DFT results

SrCe6O12 (R-3)
functional: r²SCAN
maximum local magnetic moment: 0.33 Bohr magnetons
magnetisation μ_0M: 0.08 T
magnitude of the spin polarisation P at the Fermi energy: 100 %
ferromagnetic stabilization energy relative to the lowest competing magnetic order: 5 meV per magnetic atom

BiScSe₃ (Pnma, No. 62)
functional: r²SCAN+rVV10
V/N: 26.5 Å3/atom

Ni₃Ga₃Al (I4₁/acd, No. 142)
functional: r²SCAN
shear modulus: 78 GPa
Young's modulus E: 201 GPa

Ca₇AgCu₆O₁₂Cl₄ (Amm2, No. 38)
functional: r²SCAN+rVV10
bulk elastic modulus: 89 GPa

BaRhAl₄ (Pmma, No. 51), (001) face
functional: r²SCAN
WF: 1.94 eV

HfCoGa (P-62m, No. 189)
functional: r²SCAN
V/N: 15.1 Å3/atom

BeAlGeN₃ (P-42₁m, No. 113)
functional: HSEsol
net magnetic moment μ: 0.00 μB per atom

irarsite (IrAsS) (P213)
functional: r²SCAN+rVV10
V/N: 16.2 Å3/atom

Sr2La2Bi3 (R-3m)
functional: r²SCAN+rVV10
E_form: -1.06 eV atom⁻¹

IrSi₂ (Cmce, No. 64)
functional: HSE06
calculated bandgap: 0.00 eV

Tl8TiO6 (R-3), (21-31) surface
functional: r²SCAN+rVV10
specific surface energy: 0.36 J/m^2

Pt3Ge (I4/mcm), (112) surface
functional: r²SCAN
WF: 5.09 eV

Y₆Pt₇Cu (R-3, No. 148), (4-3-11) face
functional: r²SCAN
WF: 3.43 eV

Ba₄As₂Br (R-3m, No. 166), (0001) face
functional: r²SCAN+rVV10
WF: 2.85 eV

Ca4NiAu7 (P1), (01-1) surface, no spin
functional: r²SCAN
specific surface energy: 0.74 J/m^2

C40 tantalum disilicide (P6₄22, No. 181), (10-11) face
functional: r²SCAN
WF: 4.66 eV
experimental value: TaSi2 (P6222): work function 4.71 eV (298 K)

kyanite-type Al₂GeO₅ (P-1, No. 2), (001) face
functional: r²SCAN
ionization energy: 7.41 eV

BeCo2O4 (Pnma), ion: Cu, by: interstitial, directions: 1
functional: a learned potential (on structures that it relaxed and DFT didn't)
MLIP migration barrier of interstitial Cu along the lowest-energy path: 1.35 eV

Ag₃PTe₄ (Pmn2₁, No. 31)
functional: HSE06 with spin-orbit coupling where it matters, averaged at 300 K, over all directions
average hole effective mass (HSE06): 0.29 m_e

bismuth copper oxysulfide (P4/nmm, No. 129), (114) face
functional: r²SCAN
specific surface energy: 0.60 J/m^2

Li₂SnTeO₆ (R3, No. 146), (11-20) face
functional: r²SCAN+rVV10
remark: about 1.0 eV less on a face of like energy
semilocal ionisation potential IP = E_vac − E_V: 8.56 eV
electron affinity at the semilocal level: 5.78 eV

LuNi (Cmcm, No. 63)
functional: r²SCAN
shear modulus: 30.1 GPa
Young's modulus E: 81.6 GPa

RbSr₂GdSn₁₂O₁₆ (P3, No. 143)
functional: r²SCAN
density ρ: 5.81 g/cc
formation energy with respect to competing phases: 88 meV per atom
cohesive energy per atom: 4.68 eV atom⁻¹

NaMg₇GeV₁₅O₃₂ (P1, No. 1)
functional: r²SCAN+U
calculated bandgap: 1.25 eV